Relaxed structures from a DFT study of Si on La's site in La2O3 (P-3m1)

They can include metastable forms, forms that only their symmetry keeps from distorting, and reference structures, such as a clean host or a free molecule. Many lattices were held, and may come from another functional. Learned potentials proposed many of the starting structures, and made any amorphous part.

A supercell with the defect (27 La, 42 O and 1 Si atoms, charge -1), relaxed in r2SCAN:
70
Lattice="9.8381 -3.408 0 1.9676 -10.224 -6.127 -1.9676 10.224 -6.127" pbc="T T T"
La 7.852 -4.567 -10.75
La 5.973 -1.163 -10.762
La 2.031 -1.083 -10.738
O 9.881 -5.643 -10.109
O 8.037 -2.306 -10.122
O 3.928 -2.243 -10.078
O 5.908 1.15 -10.089
O 2.02 1.141 -9.988
O 6.036 -7.882 -8.421
O 3.901 -4.524 -8.368
O 9.869 -7.969 -8.304
O 7.801 -4.596 -8.338
O 5.987 -1.192 -8.347
O 7.862 2.267 -8.29
O 1.965 -1.119 -8.239
O 0.066 2.269 -8.23
O 3.959 2.266 -8.249
La 7.831 -9.086 -7.675
La 5.811 -5.742 -7.67
La 9.816 -5.688 -7.664
La 3.965 -2.254 -7.656
La 7.939 -2.316 -7.683
La 5.908 1.081 -7.654
La 3.85 4.561 -7.668
La 2.027 -5.746 -7.612
La 0.035 4.569 -7.634
La 2.032 1.151 -7.548
O 4.162 -0.129 -6.272
O 1.949 3.689 -6.255
O 9.993 -10.287 -6.195
O 9.619 -3.567 -6.17
O -0.008 6.919 -6.157
O 6.292 -10.419 -6.058
O 7.849 -6.843 -6.102
O 3.826 -6.362 -6.059
O 1.934 -3.405 -6.098
O 7.931 -0.029 -6.112
O 5.959 3.44 -6.093
O 3.974 6.884 -6.138
O 5.849 -3.37 -6.045
O 1.994 1.167 -4.85
La 5.888 -8.003 -4.703
La 1.872 -1.108 -4.672
La 5.893 -1.147 -4.664
La -0.027 2.23 -4.676
La 1.944 5.706 -4.652
La 9.839 -7.955 -4.616
La 2.089 -7.898 -4.635
La 7.807 -4.583 -4.647
La 3.91 -4.462 -4.606
La 4 2.305 -4.611
La 7.902 2.266 -4.6
O 5.848 -5.743 -3.967
O 5.958 1.129 -4.018
O 3.889 4.583 -4.028
O 1.948 -5.677 -3.898
O 9.827 -5.698 -3.925
O 7.888 -2.278 -3.947
O 3.793 -2.089 -3.889
O 0.007 4.433 -3.918
O 7.804 -4.573 -2.212
O 3.933 -4.385 -2.179
O 5.897 -1.144 -2.244
O 1.694 -0.646 -2.091
O 0.298 1.806 -2.097
La 9.739 -5.724 -1.514
La 7.798 -2.312 -1.54
La 3.881 -2.095 -1.502
Si 1.219 0.71 -1.135
O 9.714 -3.48 -0.214

A supercell with the defect (27 La, 42 O and 1 Si atoms, charge -1), relaxed in HSE06:
70
Lattice="9.8381 -3.408 0 1.9676 -10.224 -6.127 -1.9676 10.224 -6.127" pbc="T T T"
La 5.979 -1.171 -10.763
La 7.847 -4.569 -10.737
La 2.03 -1.094 -10.72
O 9.881 -5.636 -10.093
O 8.053 -2.308 -10.116
O 3.932 -2.234 -10.076
O 5.921 1.139 -10.073
O 2.034 1.137 -9.997
O 6.052 -7.868 -8.444
O 3.897 -4.519 -8.37
O 6.001 -1.203 -8.355
O 9.856 -7.962 -8.304
O 7.79 -4.599 -8.333
O 7.864 2.27 -8.281
O 1.968 -1.12 -8.232
O 0.083 2.264 -8.221
O 3.971 2.268 -8.236
La 7.821 -9.086 -7.688
La 5.798 -5.744 -7.682
La 9.811 -5.684 -7.663
La 7.954 -2.318 -7.695
La 3.979 -2.248 -7.664
La 5.921 1.063 -7.657
La 3.836 4.573 -7.678
La 2.016 -5.738 -7.609
La 2.046 1.145 -7.56
La 0.04 4.57 -7.636
O 4.194 -0.145 -6.296
O 1.949 3.737 -6.258
O 10.023 -10.301 -6.2
O 9.596 -3.593 -6.168
O 6.333 -10.421 -6.076
O 7.829 -6.859 -6.083
O 3.791 -6.337 -6.07
O 1.909 -3.399 -6.077
O 7.947 -0.036 -6.118
O 5.969 3.457 -6.069
O -0.002 6.926 -6.138
O 3.989 6.893 -6.137
O 5.822 -3.365 -6.03
O 1.995 1.17 -4.902
La 5.92 -8.004 -4.665
La 5.886 -1.151 -4.66
La 1.855 -1.108 -4.659
La -0.035 2.229 -4.672
La 9.845 -7.95 -4.595
La 2.096 -7.892 -4.627
La 7.797 -4.583 -4.643
La 3.901 -4.458 -4.607
La 4.006 2.315 -4.613
La 7.898 2.272 -4.583
La 1.935 5.706 -4.64
O 5.834 -5.747 -3.966
O 7.884 -2.279 -3.957
O 5.955 1.13 -4.03
O 3.883 4.587 -4.027
O 1.945 -5.681 -3.886
O 9.814 -5.7 -3.919
O 3.779 -2.075 -3.887
O 0 4.427 -3.91
O 5.897 -1.144 -2.256
O 7.79 -4.576 -2.223
O 3.931 -4.373 -2.189
O 1.676 -0.662 -2.097
O 0.284 1.777 -2.118
La 7.795 -2.318 -1.554
La 9.719 -5.723 -1.518
La 3.885 -2.087 -1.51
Si 1.194 0.691 -1.139
O 9.69 -3.497 -0.232

A supercell with the defect (27 La, 42 O and 1 Si atoms, charge -1), relaxed in PBEsol:
70
Lattice="9.8381 -3.408 0 1.9676 -10.224 -6.127 -1.9676 10.224 -6.127" pbc="T T T"
La 5.978 -1.173 -10.765
La 7.848 -4.57 -10.738
La 2.031 -1.1 -10.72
O 9.879 -5.638 -10.087
O 8.046 -2.307 -10.11
O 3.937 -2.237 -10.071
O 5.923 1.133 -10.068
O 2.034 1.138 -10.003
O 6.061 -7.863 -8.443
O 3.889 -4.52 -8.369
O 6 -1.205 -8.356
O 9.858 -7.962 -8.306
O 7.791 -4.601 -8.333
O 3.976 2.27 -8.251
O 7.864 2.272 -8.281
O 1.969 -1.12 -8.242
O 0.084 2.265 -8.231
La 7.828 -9.089 -7.687
La 5.797 -5.737 -7.683
La 9.813 -5.682 -7.661
La 7.954 -2.317 -7.693
La 3.981 -2.246 -7.662
La 5.922 1.058 -7.655
La 3.831 4.577 -7.677
La 2.011 -5.751 -7.616
La 2.051 1.147 -7.564
La 0.04 4.569 -7.633
O 4.194 -0.14 -6.312
O 1.954 3.733 -6.271
O 10.019 -10.303 -6.2
O 9.597 -3.593 -6.17
O 6.322 -10.427 -6.077
O 7.833 -6.861 -6.068
O 3.774 -6.342 -6.073
O 1.899 -3.384 -6.059
O 7.944 -0.05 -6.121
O 5.965 3.458 -6.052
O 0 6.918 -6.12
O 3.985 6.892 -6.142
O 5.818 -3.368 -6.032
O 1.998 1.169 -4.907
La 5.93 -7.998 -4.654
La 5.888 -1.155 -4.662
La 1.852 -1.117 -4.665
La -0.04 2.225 -4.68
La 2.091 -7.889 -4.624
La 9.843 -7.945 -4.596
La 7.794 -4.585 -4.647
La 3.894 -4.456 -4.611
La 4.012 2.319 -4.616
La 7.898 2.276 -4.586
La 1.928 5.708 -4.641
O 5.829 -5.74 -3.964
O 7.88 -2.285 -3.956
O 5.955 1.126 -4.024
O 3.879 4.589 -4.017
O 1.943 -5.677 -3.882
O 9.806 -5.696 -3.914
O 3.786 -2.079 -3.892
O -0.002 4.426 -3.917
O 5.896 -1.145 -2.257
O 7.79 -4.577 -2.226
O 3.925 -4.374 -2.193
O 1.686 -0.68 -2.103
O 0.274 1.797 -2.127
La 7.795 -2.32 -1.551
La 9.719 -5.718 -1.516
La 3.887 -2.091 -1.511
Si 1.204 0.697 -1.142
O 9.686 -3.498 -0.221

A supercell with the defect (27 La, 42 O and 1 Si atoms, charge -1), relaxed in RPBE:
70
Lattice="9.8381 -3.408 0 1.9676 -10.224 -6.127 -1.9676 10.224 -6.127" pbc="T T T"
La 7.845 -4.571 -10.751
La 5.97 -1.165 -10.767
La 2.028 -1.086 -10.744
O 9.88 -5.643 -10.109
O 8.035 -2.307 -10.124
O 3.928 -2.244 -10.079
O 5.909 1.15 -10.097
O 2.017 1.14 -10
O 6.003 -7.907 -8.408
O 3.902 -4.523 -8.361
O 5.989 -1.192 -8.351
O 9.865 -7.969 -8.301
O 7.793 -4.601 -8.337
O 7.862 2.272 -8.288
O 1.965 -1.117 -8.237
O 0.065 2.268 -8.229
O 3.957 2.265 -8.249
La 7.826 -9.087 -7.674
La 5.806 -5.755 -7.67
La 9.813 -5.687 -7.664
La 3.967 -2.252 -7.655
La 7.938 -2.321 -7.685
La 5.908 1.082 -7.656
La 3.849 4.56 -7.669
La 2.024 -5.747 -7.612
La 2.03 1.151 -7.555
La 0.036 4.572 -7.635
O 4.17 -0.13 -6.273
O 1.945 3.698 -6.258
O 9.998 -10.291 -6.199
O 9.612 -3.573 -6.177
O -0.006 6.922 -6.159
O 6.275 -10.416 -6.061
O 7.842 -6.847 -6.108
O 3.827 -6.38 -6.062
O 1.931 -3.402 -6.094
O 7.928 -0.025 -6.108
O 5.96 3.44 -6.089
O 3.978 6.878 -6.127
O 5.849 -3.365 -6.038
O 1.991 1.166 -4.847
La 5.885 -8.005 -4.713
La 5.897 -1.15 -4.664
La 1.873 -1.114 -4.675
La -0.029 2.237 -4.679
La 1.943 5.707 -4.651
La 9.839 -7.953 -4.617
La 2.084 -7.899 -4.64
La 7.805 -4.581 -4.649
La 3.91 -4.464 -4.612
La 3.995 2.297 -4.605
La 7.898 2.268 -4.6
O 5.848 -5.746 -3.973
O 5.953 1.13 -4.011
O 3.884 4.571 -4.023
O 1.945 -5.677 -3.902
O 9.827 -5.695 -3.926
O 7.896 -2.276 -3.946
O 3.796 -2.09 -3.894
O 0.006 4.438 -3.918
O 7.804 -4.572 -2.21
O 3.934 -4.383 -2.185
O 5.904 -1.147 -2.238
O 1.722 -0.649 -2.095
O 0.311 1.83 -2.102
La 9.745 -5.716 -1.512
La 7.812 -2.31 -1.538
La 3.88 -2.094 -1.506
Si 1.251 0.727 -1.129
O 9.718 -3.48 -0.199
